Calculated properties

Au<sub>3</sub>K<sub>2</sub> [No. 71]; r2SCAN meta-GGA; formation energy: -0.37 eV per atom
NbO<sub>6</sub>Ra<sub>2</sub>Sc [No. 139]; r2SCAN meta-GGA; formation energy: -3.32 eV per atom
B<sub>3</sub>Cs<sub>2</sub>F<sub>12</sub>Tl [No. 115]; DFT (PBE); formation energy: -2.90 eV per atom
NiPW<sub>4</sub> [No. 124]; r2SCAN meta-GGA; formation energy: -0.06 eV per atom
Li<sub>3</sub>O<sub>7</sub> [No. 44]; r2SCAN meta-GGA; formation energy: -0.81 eV per atom
F<sub>6</sub>LiNiRb<sub>2</sub> [No. 12]; r2SCAN+U; formation energy: -2.63 eV per atom
FeOsO4 [I41md]; r2SCAN+U; formation energy: -1.43 eV per atom
Ga<sub>3</sub>Ti<sub>2</sub>Zr<sub>3</sub> [No. 193]; r2SCAN meta-GGA; formation energy: -0.59 eV per atom
CaCd<sub>2</sub>In<sub>2</sub>P<sub>4</sub> [No. 164]; r2SCAN meta-GGA; formation energy: -0.48 eV per atom
Mn<sub>4</sub>SnTe<sub>2</sub> [No. 139]; r2SCAN+rVV10; formation energy: -0.28 eV per atom
CdO<sub>24</sub>Sr<sub>3</sub>Ta<sub>8</sub> [No. 162]; HSE06 hybrid DFT; formation energy: -2.97 eV per atom
NaO<sub>2</sub>Sm [No. 141]; HSE06 hybrid DFT; formation energy: -2.78 eV per atom
CeRu3Si2 [P6/mmm, no. 191]; r2SCAN meta-GGA; formation energy: -0.69 eV per atom
B<sub>6</sub>TaTiV [No. 187]; r2SCAN meta-GGA; formation energy: -0.86 eV per atom
La3Ge5 [Fdd2]; r2SCAN+rVV10; formation energy: -0.88 eV per atom
PbSnTeSe [R3m]; r2SCAN+rVV10; formation energy: -0.46 eV per atom
Cr2BPS6 [R3]; DFT (PBE); formation energy: -0.59 eV per atom
CaO<sub>5</sub>SiTa [No. 15]; r2SCAN meta-GGA; formation energy: -3.06 eV per atom
ReSc [No. 129], nonmagnetic calculation; r2SCAN meta-GGA; formation energy: -0.16 eV per atom
AuI<sub>6</sub>InRb<sub>2</sub> [No. 12]; r2SCAN+rVV10; formation energy: -0.91 eV per atom
HfPt<sub>5</sub> [No. 216]; r2SCAN meta-GGA; formation energy: -0.56 eV per atom
Sr2PbCdCl8 [R-3m]; vdW-DF3-opt2; formation energy: -1.94 eV per atom
Cl<sub>4</sub>KLu [No. 13]; DFT (PBE); formation energy: -2.21 eV per atom
neodymium chromite [No. 62]; HSE06 hybrid DFT; formation energy: -3.01 eV per atom
CsLuO<sub>2</sub> [No. 129]; DFT (PBE); formation energy: -2.58 eV per atom
Be<sub>9</sub>Ni<sub>8</sub>Y<sub>2</sub> [No. 166]; r2SCAN meta-GGA; formation energy: -0.31 eV per atom
mercuric oxide [No. 221]; r2SCAN+rVV10; formation energy: -0.01 eV per atom; vs experiment: HgO (yellow, orthorhombic, Pnma): formation enthalpy = -90.83 kJ/mol (298 K)
Co<sub>13</sub>Gd<sub>3</sub>Ni<sub>2</sub> [No. 191]; r2SCAN meta-GGA; formation energy: -0.09 eV per atom
U2CoOs [C2], no spin; r2SCAN meta-GGA; formation energy: -0.10 eV per atom
KAgNb2O6 [R3m]; r2SCAN meta-GGA; formation energy: -2.42 eV per atom
Li3PO4 [I-42m]; r2SCAN0; formation energy: -2.62 eV per atom; vs experiment: Li3PO4 (phase not stated): formation enthalpy = -2095.8 kJ/mol (298.15 K)
ReSTe [No. 216]; r2SCAN+rVV10; formation energy: -0.45 eV per atom